Relaxed structures from a DFT study of these cases:
- C on Ga's site with added H near the interface of Al2O3 on cation-terminated In0.5Ga0.5As(001)
- C on Ga's site near the interface of Al2O3 on cation-terminated In0.5Ga0.5As(001)

They can include metastable forms and reference structures, such as a clean host or a free molecule. Learned potentials proposed many of the starting structures, and made any amorphous part.

A periodic cell (Al58As48CGa27H3In28O98, charge +2), relaxed in r2SCAN:
263
Lattice="11.849 0 0 0 11.7451 0 0.4268 0.5867 31.418" pbc="T T T"
In 0.478 0.106 0.033
In 6.547 5.607 0.001
Ga 9.117 3.12 0.091
O 7.894 10.587 0.125
Ga 2.66 3.293 0.221
In 11.452 6.591 0.259
In 6.152 0.054 0.445
Ga 8.992 9.269 0.833
Ga 2.933 9.164 0.852
As 4.404 4.724 1.518
As 7.672 1.8 1.666
As 10.28 4.702 1.663
As 7.559 7.451 1.743
As 1.698 1.647 1.827
As 1.573 7.456 1.828
As 10.567 10.772 1.892
As 4.45 10.621 2.013
In 0.072 3.207 3.113
In 5.948 3.261 3.078
Ga 9.042 0.361 3.23
Ga 3.137 6.072 3.184
Ga 8.914 6.065 3.243
In 6.033 8.95 3.275
In 0.112 9.099 3.308
Ga 3.03 0.335 3.397
As 1.706 4.635 4.633
As 7.646 10.54 4.637
As 4.475 1.799 4.725
As 10.327 1.848 4.726
As 7.548 4.625 4.701
As 4.356 7.593 4.736
As 10.314 7.577 4.683
As 1.705 10.536 4.801
In 6.045 0.24 6.147
In 0.125 6.123 6.121
Ga 8.987 9.086 6.14
In 11.9 0.299 6.158
Ga 3.052 3.211 6.165
Ga 8.951 3.24 6.207
In 6.012 6.142 6.171
Ga 3.053 9.069 6.243
As 7.614 1.723 7.648
As 1.658 1.768 7.631
As 4.383 4.697 7.632
As 10.337 4.729 7.644
As 7.591 7.661 7.622
As 10.325 10.553 7.633
As 1.656 7.608 7.661
As 4.413 10.567 7.665
Ga 2.995 0.269 9.104
Ga 8.982 0.263 9.127
In 6.02 3.224 9.078
In 11.915 3.217 9.123
Ga 3.039 6.141 9.115
Ga 8.996 6.236 9.097
In 6.012 9.092 9.144
In 11.908 9.083 9.126
As 4.345 1.804 10.501
As 7.584 4.776 10.497
As 10.324 1.74 10.606
As 1.636 4.731 10.577
As 4.39 7.604 10.58
As 1.604 10.582 10.607
As 7.619 10.558 10.612
As 10.323 7.674 10.659
In 5.977 0.327 11.967
Ga 3.025 3.257 12.005
Ga 8.943 3.295 11.967
Ga 2.981 9.055 11.997
In 6.036 6.172 12.078
In 11.913 6.153 12.122
In 11.885 0.29 12.169
Ga 8.935 9.114 12.169
As 7.354 2.051 13.273
As 4.424 10.496 13.355
As 1.701 1.818 13.494
As 4.388 4.702 13.481
As 10.346 4.609 13.556
As 7.673 7.545 13.605
As 1.646 7.657 13.568
As 10.313 10.548 13.766
H 8.788 0.702 14.447
Ga 3.105 11.987 14.745
In 6.138 9.227 14.891
Ga 3.043 6.148 14.953
In 11.889 3.103 15.093
In 5.938 3.266 15.06
Ga 9.054 6.033 15.109
C 9.307 11.724 15.088
In 11.842 8.935 15.184
As 1.674 10.676 16.217
As 7.815 10.879 16.174
As 4.519 1.455 16.332
As 4.572 7.614 16.341
As 10.324 1.232 16.363
As 1.748 4.659 16.462
As 7.68 4.514 16.571
As 10.408 7.372 16.752
Ga 2.963 9.04 17.434
Ga 8.835 9.123 17.501
Ga 3.066 2.886 17.638
In 6.446 6.463 17.796
Ga 8.899 2.616 17.866
In 0.493 0.39 18.059
O 1.561 7.998 18.132
In 6.052 0.481 18.343
In 0.586 6.155 18.332
O 7.357 8.247 18.306
O 1.591 2.115 18.564
H 9.973 3.359 18.709
O 7.86 1.453 18.923
O 4.343 3.338 18.922
O 2.829 10.023 19.089
O 8.774 10.183 19.112
O 3.363 6.022 19.497
O 4.284 0.731 19.597
Al 1.37 8.962 19.586
O 5.76 10.333 19.603
Al 7.241 9.336 19.727
O 0.751 4.612 19.778
Al 4.588 4.847 19.769
O 6.073 5.856 19.77
O 11.52 9.337 19.802
O 11.689 11.767 19.974
Al 1.162 2.938 20.075
Al 10.218 10.651 20.134
Al 4.042 10.81 20.145
O 11.857 6.968 20.462
Al 4.382 2.26 20.593
Al 8.044 1.471 20.755
O 11.48 2.502 20.817
O 6.296 2.197 20.865
O 2.306 8.323 20.94
Al 3.128 6.812 20.996
O 9.601 0.489 21.116
O 2.623 2.93 21.079
O 7.217 8.233 21.149
Al 0.495 5.514 21.26
Al 11.04 8.341 21.325
O 4.781 4.027 21.353
Al 6.23 6.727 21.35
O 9.627 9.538 21.398
O 8.597 3.105 21.459
Al 11.445 0.861 21.664
O 3.232 10.618 21.795
Al 10.32 3.292 21.94
Al 6.733 3.688 21.885
O 7.366 11.919 21.909
O 2.16 5.661 21.993
O 4.585 6.93 21.973
O 4.332 1.197 22.171
O 10.989 4.912 22.228
O 6.961 5.437 22.329
O 1.282 0.922 22.388
Al 3.093 4.078 22.438
O 9.927 7.386 22.446
Al 8.524 8.553 22.473
O 0.372 9.059 22.503
Al 2.191 9.246 22.464
Al 6.01 1.076 22.614
Al 9.002 11.49 22.812
Al 2.902 12.096 22.828
O 10.884 11.437 23.037
O 11.036 2.3 23.232
O 6.555 2.689 23.334
Al 10.307 6.035 23.486
O 1.63 3.744 23.6
O 2.912 8.094 23.628
O 4.194 4.742 23.685
O 8.574 9.955 23.655
Al 1.084 2.054 23.798
Al 3.834 6.551 23.802
O 7.626 7.678 23.796
Al 11.837 10.218 23.811
O 8.853 1.171 23.942
Al 7.305 5.975 24.023
O 1.827 10.331 24.057
O 8.98 5.161 24.218
O 6.193 0.457 24.374
O 2.828 1.286 24.359
O 11.787 6.359 24.428
Al 7.348 1.781 24.602
Al 1.212 5.103 24.728
O 5.311 6.793 24.73
Al 10.339 1.663 24.89
Al 8.197 8.925 25.081
Al 2.435 8.977 25.094
O 12.118 1.443 25.23
Al 5.069 4.647 25.237
O 6.831 4.771 25.231
O 2.666 5.928 25.248
O 11.048 9.54 25.227
O 6.38 9.529 25.381
O 9.492 7.543 25.53
Al 8.566 4.13 25.697
Al 11.435 7.761 25.695
O 10.264 3.342 25.768
Al 6.1 11.21 25.847
Al 3.724 1.453 25.884
Al 5.422 8.144 25.889
O 4.66 3.016 25.961
O 7.851 2.512 26.074
O 1.275 8.306 26.207
O 3.758 8.746 26.215
O 1.062 4.294 26.307
O 9.772 12.227 26.259
O 4.596 11.788 26.538
O 8.616 9.678 26.685
Al 10.309 10.489 26.69
Al 0.765 1.036 26.838
O 4.564 5.346 26.906
Al 2.65 5.093 27.019
Al 9.398 6.637 27.042
O 11.163 6.56 27.041
O 2.42 1.478 27.122
Al 11.442 3.653 27.079
O 6.595 7.459 27.081
O 12.117 11.162 27.056
O 8.757 5.02 27.247
O 6.969 12.033 27.201
Al 8.483 1.252 27.354
Al 2.626 8.084 27.594
Al 4.89 3.648 27.732
O 11.578 2.06 27.869
O 1.944 6.44 27.98
Al 7.653 8.818 28.027
Al 5.625 6.316 28.125
O 3.134 3.797 28.211
O 10.839 9.436 28.207
Al 5.435 12.087 28.347
Al 12.131 6.195 28.435
O 4.19 7.548 28.409
O 6.083 9.699 28.445
O 4.941 2.076 28.468
O 8.861 2.639 28.541
O 6.305 4.594 28.473
O 8.885 7.443 28.459
Al 12.226 10.405 28.615
Al 8.051 4.195 28.71
O 11.765 4.485 28.68
O 1.974 9.512 28.69
Al 3.108 1.941 28.751
O 9.248 12.02 28.804
O 3.731 11.889 29.148
Al 10.545 1.418 29.208
Al 5.214 8.553 29.43
Al 10.011 8.455 29.453
O 8.454 9.474 29.526
O 6.204 7.097 29.748
O 11.452 7.165 29.675
O 11.754 11.767 29.714
Al 3.039 10.459 29.758
Al 8.086 11.134 29.775
O 6.535 12.013 29.831
O 1.752 2.129 29.927
Al 0.651 3.525 30.006
O 8.349 4.725 30.434
O 10.908 2.666 30.572
O 4.198 9.369 30.588
H 4.159 3.256 30.695
O 1.489 4.638 31.075
O 10.478 8.794 31.182
O 2.152 10.767 31.251

A periodic cell (Al58As48CGa27H3In28O98, charge +2), relaxed in r2SCAN:
263
Lattice="11.849 0 0 0 11.7451 0 0.4268 0.5867 31.418" pbc="T T T"
In 0.468 0.123 0.049
In 6.522 5.633 0.01
Ga 9.094 3.142 0.102
O 7.885 10.601 0.137
Ga 2.657 3.321 0.239
In 11.438 6.593 0.268
In 6.135 0.055 0.465
Ga 2.902 9.162 0.846
Ga 8.973 9.271 0.849
As 4.387 4.736 1.52
As 7.655 1.803 1.665
As 10.26 4.708 1.667
As 7.533 7.46 1.746
As 1.687 1.664 1.824
As 1.55 7.457 1.831
As 10.553 10.774 1.882
As 4.421 10.613 2.004
In 0.049 3.205 3.115
In 5.922 3.251 3.069
Ga 9.022 0.344 3.223
Ga 3.106 6.068 3.188
Ga 8.879 6.058 3.237
In 5.989 8.94 3.278
In 0.076 9.102 3.306
Ga 3.007 0.331 3.386
As 1.696 4.609 4.641
As 7.629 10.507 4.632
As 4.462 1.777 4.719
As 10.32 1.811 4.716
As 7.524 4.601 4.693
As 4.336 7.569 4.745
As 10.295 7.55 4.672
As 1.687 10.524 4.788
In 6.023 0.209 6.125
In 0.095 6.104 6.098
Ga 8.945 9.027 6.125
In 11.905 0.289 6.158
Ga 3.042 3.185 6.161
Ga 8.921 3.187 6.167
In 5.971 6.094 6.162
Ga 3.014 9.051 6.222
As 7.588 1.686 7.638
As 10.338 4.635 7.597
As 7.583 7.561 7.638
As 4.385 10.536 7.649
As 10.307 10.509 7.592
As 1.688 1.716 7.658
As 4.388 4.633 7.657
As 1.645 7.562 7.652
Ga 3.025 0.24 9.141
Ga 8.974 0.215 9.057
In 5.99 3.152 9.1
In 11.921 3.185 9.095
Ga 8.959 6.046 9.056
Ga 3.016 6.092 9.088
In 5.932 9.007 9.067
In 11.88 9.054 9.068
As 10.363 7.482 10.549
As 7.557 10.497 10.518
As 4.437 1.688 10.622
As 10.316 1.693 10.557
As 7.627 4.58 10.59
As 1.667 4.653 10.588
As 4.37 7.526 10.58
As 1.587 10.508 10.599
Ga 8.655 8.7 11.736
Ga 3.059 3.2 12.014
In 6.027 6.072 12.012
Ga 2.947 8.985 11.977
In 6.062 0.227 12.096
In 11.94 0.349 12.077
Ga 9.013 3.13 12.092
In 11.946 6.064 12.129
H 9.273 10.249 12.884
As 4.351 10.444 13.354
As 1.681 1.821 13.532
As 4.493 4.587 13.494
As 10.339 4.608 13.591
As 7.582 7.528 13.575
As 1.584 7.659 13.594
As 7.75 1.584 13.676
As 10.224 10.943 13.889
Ga 3.045 11.938 14.753
C 8.897 0.349 14.9
Ga 3.13 6.133 14.862
In 6.034 9.212 14.892
In 11.705 2.96 15.12
In 6.041 3.125 15.092
Ga 9.041 6.102 15.087
In 11.643 8.944 15.191
As 7.671 10.958 16.115
As 1.919 4.391 16.202
As 1.536 10.652 16.206
As 10.121 1.147 16.322
As 4.553 1.322 16.332
As 4.499 7.615 16.404
As 7.694 4.546 16.558
As 10.334 7.385 16.787
Ga 8.832 9.22 17.427
Ga 2.865 9.092 17.494
Ga 3.178 2.758 17.632
In 6.497 6.519 17.752
Ga 8.926 2.653 17.854
In 1.651 5.805 18.233
O 1.551 7.888 18.195
O 7.331 8.346 18.249
In 6.118 0.461 18.317
O 1.707 2.072 18.646
In 1.257 11.75 18.552
H 9.949 3.386 18.758
O 7.853 1.508 18.936
O 4.368 3.407 18.916
O 2.901 10.283 18.982
O 8.765 10.251 19.085
O 3.38 6.06 19.518
O 4.341 0.811 19.616
O 5.79 10.38 19.634
Al 0.935 8.397 19.735
Al 7.264 9.384 19.702
O 0.827 4.68 19.795
Al 4.664 4.884 19.779
O 6.085 5.949 19.752
O 11.326 9.317 19.791
Al 1.205 2.972 20.099
Al 10.19 10.747 20.123
O 11.776 11.737 20.104
Al 4.109 10.886 20.157
Al 4.429 2.32 20.624
O 11.921 7.133 20.671
Al 8.06 1.54 20.752
O 11.517 2.567 20.823
O 2.341 8.411 20.842
O 6.322 2.28 20.9
Al 3.171 6.904 21.046
O 9.636 0.584 21.088
O 2.662 2.985 21.104
O 7.239 8.293 21.138
Al 0.508 5.578 21.276
Al 6.27 6.784 21.345
O 4.801 4.106 21.364
O 8.617 3.173 21.475
Al 10.921 8.487 21.452
O 9.553 9.722 21.48
Al 11.469 0.924 21.702
O 3.261 10.686 21.781
Al 10.34 3.353 21.938
Al 6.796 3.745 21.924
O 7.392 11.981 21.903
O 2.192 5.727 21.98
O 4.631 7 21.962
O 4.361 1.249 22.195
O 10.968 5 22.201
O 6.982 5.504 22.341
O 1.312 0.99 22.408
Al 2.192 9.332 22.399
Al 3.112 4.14 22.451
O 9.857 7.49 22.481
Al 8.447 8.662 22.52
O 0.369 9.191 22.482
Al 6.041 1.133 22.631
Al 9.02 11.525 22.801
Al 2.926 12.149 22.854
O 10.891 11.523 23.073
O 11.061 2.368 23.23
O 6.575 2.748 23.364
Al 10.279 6.111 23.489
O 1.631 3.822 23.592
O 2.894 8.142 23.562
O 4.203 4.799 23.703
O 8.542 10.038 23.711
Al 1.11 2.123 23.816
Al 3.827 6.605 23.85
O 7.595 7.755 23.822
Al 11.87 10.323 23.84
O 8.871 1.229 23.926
O 1.864 10.406 24.034
Al 7.267 6.055 24.054
O 8.963 5.235 24.226
O 6.214 0.502 24.379
O 2.843 1.357 24.373
O 11.777 6.427 24.404
Al 7.375 1.819 24.616
Al 1.2 5.173 24.731
O 5.326 6.869 24.722
Al 10.349 1.711 24.887
Al 2.441 9.022 25.05
Al 8.188 8.986 25.12
O 12.13 1.49 25.23
Al 5.082 4.64 25.245
O 6.829 4.82 25.241
O 2.652 6.01 25.235
O 11.054 9.604 25.218
O 6.381 9.586 25.407
O 9.494 7.603 25.533
Al 8.573 4.183 25.698
Al 11.432 7.827 25.695
O 10.276 3.401 25.753
Al 3.726 1.487 25.909
Al 5.43 8.2 25.908
Al 6.107 11.265 25.86
O 4.674 3.035 25.971
O 7.867 2.564 26.078
O 1.279 8.363 26.169
O 3.756 8.794 26.173
O 9.772 0.533 26.256
O 1.069 4.347 26.298
O 4.596 11.822 26.545
O 8.623 9.733 26.708
Al 10.309 10.545 26.702
Al 0.765 1.084 26.848
O 4.561 5.378 26.883
Al 2.654 5.139 27.026
O 11.174 6.61 27.029
Al 9.406 6.685 27.044
O 2.42 1.519 27.137
Al 11.446 3.702 27.08
O 6.62 7.493 27.068
O 12.115 11.209 27.052
O 8.767 5.068 27.248
O 6.969 12.091 27.206
Al 8.489 1.302 27.365
Al 2.628 8.139 27.564
Al 4.89 3.685 27.743
O 11.569 2.107 27.861
O 1.947 6.498 27.961
Al 7.663 8.859 28.044
Al 5.638 6.353 28.107
O 3.136 3.844 28.209
O 10.85 9.472 28.205
Al 12.138 6.242 28.432
O 4.205 7.595 28.354
O 6.086 9.726 28.442
Al 5.44 12.129 28.367
O 4.937 2.115 28.476
O 8.858 2.686 28.538
O 6.307 4.634 28.453
O 8.894 7.484 28.463
Al 12.234 10.446 28.611
Al 8.053 4.239 28.714
O 11.778 4.53 28.674
O 1.986 9.557 28.66
Al 3.105 1.981 28.774
O 9.254 12.064 28.807
Al 10.557 1.456 29.216
O 3.736 11.927 29.159
Al 5.209 8.58 29.42
Al 10.021 8.493 29.461
O 8.467 9.519 29.527
O 6.191 7.12 29.736
O 11.464 7.209 29.672
O 11.761 11.806 29.706
Al 3.04 10.491 29.756
Al 8.099 11.176 29.792
O 6.542 12.046 29.836
O 1.733 2.163 29.919
Al 0.644 3.565 30.018
O 8.334 4.756 30.436
O 10.9 2.706 30.567
O 4.181 9.381 30.574
H 4.128 3.265 30.688
O 1.489 4.677 31.076
O 10.463 8.802 31.192
O 2.133 10.777 31.236

A periodic cell (Al58As48CGa27H3In28O98, charge +2), relaxed in r2SCAN:
263
Lattice="11.849 0 0 0 11.7451 0 0.4268 0.5867 31.418" pbc="T T T"
In 6.529 5.627 0.019
In 0.468 0.118 0.055
Ga 9.1 3.137 0.107
O 7.894 10.6 0.138
Ga 2.662 3.312 0.24
In 11.443 6.594 0.273
In 6.142 0.052 0.469
Ga 2.908 9.161 0.855
Ga 8.983 9.272 0.854
As 4.397 4.723 1.527
As 7.666 1.796 1.671
As 10.272 4.702 1.669
As 1.698 1.654 1.827
As 1.561 7.45 1.835
As 7.548 7.454 1.751
As 10.563 10.769 1.896
As 4.434 10.606 2.012
In 0.062 3.197 3.117
In 5.938 3.242 3.079
Ga 9.032 0.344 3.237
Ga 3.118 6.06 3.193
Ga 8.894 6.052 3.243
In 6.006 8.934 3.284
In 0.089 9.091 3.315
Ga 3.018 0.322 3.393
As 1.708 4.6 4.645
As 7.648 10.496 4.642
As 4.478 1.764 4.725
As 10.333 1.817 4.727
As 7.543 4.594 4.7
As 10.312 7.538 4.683
As 4.352 7.56 4.749
As 1.701 10.514 4.798
In 6.037 0.195 6.133
In 0.107 6.085 6.113
Ga 8.967 9.018 6.139
In 11.902 0.272 6.158
Ga 3.058 3.173 6.159
Ga 8.945 3.199 6.191
In 5.991 6.087 6.165
Ga 3.033 9.041 6.23
As 1.692 1.704 7.643
As 7.618 1.669 7.635
As 7.605 7.544 7.646
As 10.323 10.494 7.61
As 4.408 4.622 7.655
As 10.345 4.658 7.651
As 1.669 7.541 7.656
As 4.417 10.509 7.662
Ga 3.029 0.222 9.11
Ga 8.966 0.188 9.08
In 6.033 3.15 9.08
In 11.942 3.171 9.095
Ga 3.043 6.075 9.094
Ga 8.986 6.1 9.132
In 5.978 8.986 9.09
In 11.896 9.017 9.074
As 10.356 1.65 10.548
As 7.587 10.451 10.542
As 4.436 1.694 10.561
As 1.676 4.649 10.592
As 7.645 4.564 10.613
As 4.409 7.497 10.595
As 10.321 7.602 10.637
As 1.628 10.472 10.576
Ga 3.093 3.188 11.979
Ga 2.974 8.954 11.973
In 5.986 11.897 11.986
Ga 9.027 3.06 12.058
In 6.063 6.059 12.053
In 11.934 6.119 12.063
Ga 8.879 9.026 12.08
In 11.88 11.931 12.068
As 1.774 1.649 13.396
As 4.388 10.375 13.38
As 4.493 4.559 13.519
As 10.386 4.577 13.529
As 7.685 1.452 13.552
As 7.648 7.478 13.605
As 1.609 7.627 13.587
As 10.087 10.637 13.622
C 8.859 11.909 14.717
Ga 3.08 11.857 14.786
In 0.225 3.087 14.869
Ga 3.14 6.133 14.896
In 6.073 9.121 14.91
In 6.068 3.05 15.046
Ga 9.028 5.967 15.078
In 11.665 8.992 15.076
H 9.311 2.675 15.184
As 9.939 1.489 15.873
As 7.697 10.905 16.078
As 1.49 10.671 16.24
As 4.518 1.352 16.348
As 1.911 4.508 16.331
As 4.48 7.624 16.426
As 7.648 4.498 16.609
As 10.362 7.359 16.7
Ga 2.798 9.043 17.504
Ga 8.84 9.197 17.473
Ga 3.16 2.827 17.669
In 6.432 6.511 17.788
Ga 8.856 2.615 17.906
In 0.596 5.964 17.972
O 1.483 7.88 18.203
In 6.045 0.477 18.348
O 7.36 8.312 18.28
O 1.683 2.099 18.629
In 1.309 11.765 18.612
H 10.073 3.209 18.661
O 7.848 1.446 18.946
O 4.415 3.357 18.931
O 2.866 10.233 19.012
O 8.773 10.245 19.095
O 3.428 6.051 19.494
O 4.27 0.776 19.634
O 5.781 10.374 19.634
O 0.716 4.727 19.708
Al 7.261 9.377 19.723
Al 4.643 4.874 19.772
O 6.127 5.888 19.776
Al 0.967 8.423 19.761
O 11.344 9.342 19.812
Al 1.17 3.035 20.052
Al 10.197 10.752 20.148
O 11.767 11.764 20.107
Al 4.087 10.843 20.179
Al 4.4 2.307 20.625
O 11.886 7.14 20.629
Al 8.048 1.515 20.777
O 11.509 2.585 20.814
O 6.306 2.232 20.889
O 2.348 8.385 20.871
Al 3.179 6.859 20.981
O 9.628 0.577 21.098
O 2.627 3.022 21.066
Al 0.499 5.588 21.239
O 7.22 8.282 21.151
O 8.603 3.165 21.448
O 4.806 4.072 21.365
Al 6.25 6.763 21.355
Al 10.913 8.485 21.455
O 9.539 9.71 21.481
Al 11.467 0.946 21.717
O 3.259 10.662 21.803
Al 10.327 3.361 21.933
Al 6.746 3.734 21.906
O 2.167 5.715 21.949
O 7.382 11.953 21.915
O 4.611 6.989 21.977
O 4.336 1.245 22.199
O 10.967 5.006 22.188
O 6.969 5.486 22.35
O 1.312 0.991 22.412
Al 3.092 4.145 22.438
Al 2.195 9.301 22.42
O 9.853 7.483 22.485
Al 8.437 8.646 22.53
O 0.368 9.17 22.492
Al 6.023 1.115 22.63
Al 9.017 11.509 22.815
Al 2.914 12.128 22.873
O 10.89 11.51 23.07
O 11.048 2.358 23.216
O 6.569 2.729 23.347
Al 10.284 6.104 23.492
O 1.627 3.817 23.594
O 2.893 8.139 23.594
O 4.192 4.797 23.689
O 8.54 10.021 23.72
Al 1.118 2.119 23.823
Al 3.832 6.606 23.826
O 7.589 7.738 23.831
Al 11.867 10.312 23.845
O 8.865 1.218 23.925
O 1.86 10.402 24.043
Al 7.277 6.032 24.052
O 8.969 5.22 24.223
O 6.204 0.492 24.38
O 2.837 1.348 24.384
O 11.777 6.421 24.411
Al 7.365 1.812 24.61
Al 1.202 5.168 24.735
O 5.314 6.845 24.738
Al 10.343 1.704 24.887
Al 2.44 9.022 25.073
Al 8.183 8.971 25.13
O 12.124 1.486 25.228
Al 5.067 4.669 25.244
O 6.826 4.808 25.241
O 2.657 5.995 25.24
O 11.052 9.594 25.223
O 6.375 9.574 25.411
O 9.491 7.592 25.538
Al 8.569 4.172 25.701
Al 11.432 7.818 25.703
O 10.273 3.391 25.754
Al 3.727 1.492 25.915
Al 5.424 8.186 25.916
Al 6.101 11.254 25.862
O 4.664 3.049 25.966
O 7.863 2.552 26.073
O 1.276 8.358 26.185
O 3.756 8.791 26.194
O 9.769 0.524 26.253
O 1.064 4.34 26.301
O 4.593 11.821 26.546
O 8.621 9.722 26.713
Al 10.307 10.537 26.706
Al 0.763 1.078 26.846
O 4.56 5.382 26.898
Al 2.652 5.134 27.028
O 11.171 6.6 27.036
O 2.417 1.516 27.139
Al 11.442 3.695 27.082
Al 9.404 6.676 27.051
O 6.617 7.487 27.078
O 12.114 11.203 27.054
O 8.764 5.059 27.25
O 6.968 12.081 27.206
Al 8.486 1.292 27.364
Al 2.628 8.132 27.582
Al 4.888 3.685 27.741
O 11.566 2.098 27.861
O 1.945 6.489 27.969
Al 5.635 6.348 28.122
Al 7.661 8.85 28.052
O 3.134 3.838 28.212
O 10.851 9.466 28.207
Al 12.136 6.233 28.439
O 4.203 7.589 28.375
Al 5.441 12.126 28.37
O 4.937 2.111 28.467
O 8.852 2.677 28.537
O 6.306 4.629 28.462
O 8.894 7.477 28.47
O 6.087 9.721 28.451
Al 12.234 10.44 28.614
Al 8.051 4.23 28.719
O 11.776 4.521 28.679
O 1.986 9.554 28.671
Al 3.105 1.978 28.775
O 9.257 12.055 28.804
Al 10.559 1.446 29.218
O 3.738 11.924 29.163
Al 5.212 8.577 29.432
Al 10.023 8.487 29.466
O 8.469 9.512 29.533
O 6.196 7.118 29.747
O 11.462 7.201 29.677
O 11.762 11.798 29.71
Al 3.042 10.49 29.764
Al 8.101 11.171 29.793
O 6.546 12.044 29.838
O 1.734 2.156 29.922
Al 0.646 3.558 30.022
O 8.338 4.748 30.44
O 10.901 2.697 30.569
O 4.186 9.383 30.583
H 4.133 3.262 30.685
O 1.494 4.667 31.08
O 10.473 8.805 31.194
O 2.139 10.776 31.246
